the reaction cyclo[CH(SiI2)CHCHCHCH]* → cyclo[CH(SiI)CHCHCHCH]* + I* on Mo/Si-terminated tetragonal MoSi2(110) by optB88-vdW//rev-vdW-DF2 (remark: not checked against measurements) -> reaction energy at infinite separation of the adsorbed species -0.21 eV
H-terminated Si(111) (one H per surface Si atom), etch step (*Si)SiI3 + I2(g) → *SiI + SiI4(g) (I2 breaking the last Si-Si back bond; once the site has reacted with 2 HI), supercell cross-section 1.15 nm² by r2SCAN+rVV10 (remark: not checked against measurements; may include the relief of strain in an etched pit; other bonds change too) -> relative energy of the separated products (separated reactants = 0) -1.69 eV, ΔE (separated reactants → adsorbed products) -1.97 eV, E$_{des}$ of the gaseous product 0.28 eV
elementary step CHCHCHCHCHCHO* + O* → CHCHCCHCHCHO* + OH* on Rh(100) by r2SCAN+rVV10//rev-vdW-DF2 (remark: not checked against measurements) -> reaction energy at infinite separation of the adsorbed species -0.32 eV
the reaction AlH(CH2CHCH2)* → Al(CH2CHCH2)* + H* on Al-terminated NiAl(100) by optB88-vdW//rev-vdW-DF2 (remark: this method puts whole depositions too far uphill) -> reaction energy at infinite separation of the adsorbed species -0.11 eV
the reaction TiCpCl2* → TiCpCl* + Cl* on Si/Ti-terminated C54-TiSi2(131) (axes a < b < c) by RPBE//rev-vdW-DF2 (remark: this method puts whole depositions too far uphill) -> reaction energy at infinite separation of the adsorbed species -0.25 eV
reaction cyclo[CH(SiCl$_3$)CHCHCHCH]* → (Cp)* + SiCl$_3$* on Si-terminated ZrSi$_2$(021) (axes c < a < b) by optB88-vdW//rev-vdW-DF2 (remark: not checked against measurements) -> reaction energy at infinite separation of the adsorbed species -0.44 eV
dissociation step *CCCHCHCC → *CCHCHCC + *C on the (100) facet of Ir by rev-vdW-DF2 (remark: not checked against measurements) -> reaction energy at infinite separation of the adsorbed species 0.00 eV
a-ZnSnO$_3$, reaction Zn-O + HCl → Zn-Cl + H-O of one molecule with one Zn-O bond, at a single typical bond 1.93 Å long, where the attacked zinc has 4 Zn–O bonds and the leaving oxygen has 3 O–Zn and 1 O–Sn bonds, the reacting one at 110°, 119° and 126° to the others by PBE0-D3(BJ) on r2SCAN+rVV10 geometries (remark: the same calculation in r2SCAN+rVV10 missed its lab check on reaction energies; a learned potential made the glass; other bonds change too; the search is unsure in glasses with a metal; the molecule falls apart with no barrier; the attacked bond doesn't fully break; the energy may include a settling of the glass) -> energy change on reaction, starting from the free gas and the gas-free glass (negative when favoured) 0.13 eV
Hf(NH$_2$)Cl$_4$* → Hf(HCl)(NH)Cl$_3$* on Hf/N-terminated HfN(100) by optB88-vdW//rev-vdW-DF2 (remark: this method puts whole depositions too far uphill) -> reaction energy at infinite separation of the adsorbed species 1.81 eV
the reaction ZrCl3* → ZrCl2* + Cl* on Al-terminated D023-ZrAl3(110) by r2SCAN+rVV10//rev-vdW-DF2 (remark: this method puts whole depositions too far uphill) -> reaction energy at infinite separation of the adsorbed species -0.21 eV
Ru(10$\bar{1}$0) with a terrace Cl coverage of 6.5 nm⁻², etch step *RuO2Cl + *Cl → RuO2Cl2(g) (the Ru is an adatom, and takes Cl from the terrace), 0.92 nm^2 surface supercell by r2SCAN+rVV10 (remark: not checked against measurements; r2SCAN+rVV10's magnetism here may be an artefact) -> energy of reaction with the products at infinite separation 6.17 eV, reaction energy to the adsorbed product in its lowest form found 0.07 eV, product desorption energy, starting from its lowest-energy adsorption mode found 6.10 eV
SiH$_2$Cl$_2$* → SiHCl$_2$* + H* elementary reaction on Si-terminated PtSi ((011) facet, axes b < a < c) with an Pt precoverage of 17.7 per nm², cell cross-section 1.58 nm^2 by optB88-vdW//rev-vdW-DF2 (remark: not checked against measurements; an adsorbed state may be short-lived; it may split as it lands) -> reaction energy at infinite separation of the adsorbed species -1.17 eV
CoH(PF$_3$)$_4$* + H* → Co(PF$_3$)$_4$* + H$_2$* on CoSi$_2$(110) (Co/Si termination) by rev-vdW-DF2 (remark: this method puts whole depositions too far uphill) -> reaction energy at infinite separation of the adsorbed species 0.46 eV
the reaction CO* → C* + O* on Al/Co-terminated CoAl(110) precovered with 6.6 CO per nm², 0.91 nm² cell by r2SCAN+rVV10//rev-vdW-DF2 (remark: not checked against measurements; the layer rearranges into a higher form than its reference, and a lower one may exist; the energy of spin polarization is rev-vdW-DF2's; the slab's lower magnetic state isn't used) -> reaction energy at infinite separation of the adsorbed species -0.32 eV
chlorinated monoclinic HfO2(-111), with 9.2 Cl per nm², ligand transfer Cl* + SiI(CH3)3 → I* + SiCl(CH3)3, which hands I to a top Hf atom (originally bonded to 4 O and 3 Cl), 1.31 nm² cell by RPBE//r2SCAN+rVV10 (remark: not checked against measurements; a far lower form of the product probably exists; includes the strain of a crowded layer) -> ΔE$_r$ from isolated reactants to desorbed products 0.25 eV, ΔE$_{rxn}$ (separated reactants → adsorbed products, before desorption) 2.94 eV
surface step Si$_3$H$_8$* → SiH$_3$SiH$_2$SiH$_2$* + H* on the Ni termination of δ-Ni$_2$Si(100) (cell axes b < a < c) covered beforehand with 2.9 PF$_3$ per nm², cell cross-section 1.05 nm^2 by optB88-vdW//rev-vdW-DF2 (remark: not checked against measurements; the layer rearranges into a higher form than its reference, and a lower one may exist; an adsorbate has partly split; it may split as it lands) -> reaction energy at infinite separation of the adsorbed species -0.16 eV
reaction Al(N(CH$_3$)$_2$)3I* → Al(N(CH$_3$)$_2$)3* + I* on Al/Cu-terminated η2-CuAl(001) (axes b < c < a) by rev-vdW-DF2 (remark: this method puts whole depositions too far uphill) -> reaction energy at infinite separation of the adsorbed species -0.04 eV
otherwise adsorbate-free Ge(001)-(2×1), reaction GeCl3* → GeCl2* + Cl* (decomposition of an adsorbed fragment; the group's Cl moves to a surface Ge atom that is two bonds from its site, and its Ge atom bonds to a surface Ge atom that is two bonds from its site) at the two atoms of one dimer (Ge-GeCl3 and Ge-Cl), periodic surface cell, 2.56 nm² by RPBE//r2SCAN+rVV10 (remark: not checked against measurements) -> E$_{rxn}$ to the product, at the best site located -0.35 eV
otherwise uncovered (110) surface of GaAs, reaction PH2* + H* → PH* + H2(g) (elimination from an adsorbed fragment; the group's H leaves with the other site's H, and its P atom bonds to that site) at two bonded surface atoms (Ga-PH2 and As-H), periodic surface cell, 1.35 nm² by rev-vdW-DF2//r2SCAN+rVV10 (remark: not checked against measurements) -> E$_{rxn}$ to fully separated products 0.64 eV, reaction energy ΔE before by-product desorption, products adsorbed 0.59 eV, energy required to desorb the gaseous product 0.05 eV
reaction TiCpCl3* + H* → TiCpCl2* + HCl* on Si-terminated TiSi(210) (axes b < c < a) by RPBE//rev-vdW-DF2 (remark: this method puts whole depositions too far uphill) -> reaction energy at infinite separation of the adsorbed species 0.60 eV
splitting of surface-bound Si$_2$H$_6$ into surface-bound SiH$_3$SiH$_2$ and H on the Co/Si-terminated (100) face of CoSi already carrying 3.4 CH$_2$CHCH$_2$ adsorbates per square nanometer, cell cross-section 1.17 nm^2 by RPBE//rev-vdW-DF2 (remark: not checked against measurements; the layer rearranges into a higher form than its reference, and a lower one may exist; an adsorbed state may be short-lived; it may split as it lands) -> reaction energy at infinite separation of the adsorbed species 0.09 eV
HfSi(210) surface step from Si$_2$H$_6$* + F* to SiH$_3$SiH$_2$* + HF* (reaction on the Si-terminated slab, bulk cell b < c < a) by r2SCAN+rVV10//rev-vdW-DF2 (remark: not checked against measurements; an adsorbate has partly split) -> reaction energy at infinite separation of the adsorbed species 1.09 eV
a-Al$_3$O$_3$N, reaction Al-O + HCl → Al-Cl + H-O of one molecule with one Al-O bond, single representative site, d(Al–O) = 1.83 Å, attacked Al coordination: 4 O + 1 N, leaving O coordination: 3 Al, ∠Al–O–Al = 114° and 129° to the breaking bond by PBE0-D3(BJ) on r2SCAN+rVV10 geometries (remark: the same calculation in r2SCAN+rVV10 missed its lab check on reaction energies; a learned potential made the glass; other bonds change too; the search is unsure in glasses with a metal; the molecule falls apart with no barrier; the attacked bond doesn't fully break) -> energy change on reaction, starting from the free gas and the gas-free glass (negative when favoured) 2.55 eV
clean Si(001)-2×1, strained by −1.5% in its plane, reaction Bi (adatom) + Si (top layer) → Bi (top layer) + Si (adatom) (an adatom's exchange into the top layer), 2.29 nm² cell by r2SCAN+rVV10 (remark: not checked against measurements) -> energy change of the reaction -0.13 eV
(10$\bar{1}$4) NiCl$_2$ surface, ligand transfer Cl* + Sn(acac)2 → acac* + SnCl(acac), which hands acac to a top Ni atom (originally bonded to 5 Cl), 1.44 nm^2 surface supercell by RPBE//r2SCAN+rVV10 (remark: not checked against measurements) -> ΔE$_r$ from isolated reactants to desorbed products 0.04 eV
a-Hf$_2$Si$_2$O$_5$N$_2$, reaction Hf-O + HCl → Hf-Cl + H-O of one molecule with one Hf-O bond, averaged over 3 representative bonds by rev-vdW-DF2 on r2SCAN+rVV10 geometries (remark: the same calculation in r2SCAN+rVV10 missed its lab check on reaction energies; a learned potential made the glass; the search is unsure in glasses with a metal; many such bonds gave no path; at some sites the attacked bond doesn't fully break; at some sites it includes a lasting rearrangement of the glass) -> energy change on reaction, starting from the free gas and the gas-free glass (negative when favoured) 0.29 eV
a-Si$_3$N$_4$ (NH$_2$ areal density = 4.3 nm⁻², NH areal density = 4.3 nm⁻²), etch step (*N)2SiF2 + HF(g) + HF(g) → (*N)SiF3 + *NH + HF(g) (HF breaking the Si-N back bond, with a second HF as the proton's relay; once the site has reacted with 1 HF), cleavage of the 1.71 Å bond of the Si initially coordinated by F at 1.59 and 1.60 Å and N at 1.71 and 1.73 Å, cell area 1.16 nm² by r2SCAN+rVV10 (remark: not checked against measurements; its edge-sharing tetrahedra may be unusually reactive; one patch of a glass that a learned potential made; one site of one small amorphous model; the surface is metastable, as it has a lower form) -> relative energy of the separated products (separated reactants = 0) -1.07 eV, ΔE (separated reactants → adsorbed products) -1.59 eV
bond-breaking step that turns adsorbed CH$_3$C(CH)CH$_3$ into adsorbed CH$_3$C(C)CH$_3$ plus hydrogen adatom on Al/Ru-terminated RuAl(110) by optB88-vdW//rev-vdW-DF2 (remark: not checked against measurements) -> reaction energy at infinite separation of the adsorbed species -0.44 eV
α-cristobalite SiO$_2$(101) with 4.9 single Si-OH groups per nm², reaction O-H* + Co(EtCp)2 → O-Co(EtCp)* + EtCpH (first ligand exchange), periodic surface cell, 1.63 nm² by rev-vdW-DF2//r2SCAN+rVV10 (remark: not checked against measurements; its electronic state is in doubt) -> reaction energy after desorption of the gaseous product, relative to the separated reactants 1.23 eV, ΔE$_{rxn}$ from the separated reactants to the separated products, at the most favourable site found 1.01 eV, energy required to desorb the gaseous product 1.30 eV
CH$_2$C(O)CHC(O)O(ads) → CHC(O)CHC(O)O(ads) + H(ads) on the Pt(111) surface by RPBE//rev-vdW-DF2 (remark: not checked against measurements) -> reaction energy at infinite separation of the adsorbed species 0.46 eV
the reaction Mo((CH3)3CN)2(N(CH3)2)2* → Mo((CH3)3CN)2(CH3NCH2)(N(CH3)2)* + H* on Mo(110) precovered with 4.6 CN per nm², 1.75 nm² cell by r2SCAN+rVV10//rev-vdW-DF2 (remark: this method puts whole depositions too far uphill; the surface itself rearranges; the layer rearranges into a higher form than its reference, and a lower one may exist) -> reaction energy at infinite separation of the adsorbed species -0.60 eV
hydroxylated α-Al$_2$O$_3$(0001) with 15.3 bridging OH/nm², reaction O-H* + O-MoCl4* → (O)2MoCl3* + HCl (later ligand exchange; following O-H* + MoCl5 → O-MoCl4* + HCl; the grafted Mo is bonded to one O of the surface), periodic surface cell, 1.37 nm² by RPBE//r2SCAN+rVV10 (remark: not checked against measurements) -> E$_{rxn}$ to the isolated products, best site sampled 0.36 eV